r2SCAN gives La3CuSnS7 (P63) a net magnetic moment μ of 0.0 μB/atom.
r2SCAN predicts that As1 Ba1 Pd1 (P-6m2) has a net magnetic moment μ of 0.0 μB/atom.
r2SCAN gives Ag1 Mg1 Sb1 (F-43m) a net magnetic moment μ of 0.0 μB/atom.
PBE gives Ta2Au (I4/mmm) a net magnetic moment μ of 0.0 μB/atom.
r2SCAN gives Cu3 Mn1 O4 (Pnnm) (remark: the magnetic order is undecided) a net magnetic moment μ of 0.2 μB/atom.
r2SCAN gives Li2O (P4/n) a net magnetic moment μ of 0.0 μB/atom.
r2SCAN+rVV10 predicts that Cs2 F6 Ti1 (P-3m1) has a net magnetic moment μ of 0.0 μB/atom.
r2SCAN+rVV10 gives ordered NbI3.25Br0.75 (P1) a net magnetic moment μ of 0.0 μB/atom.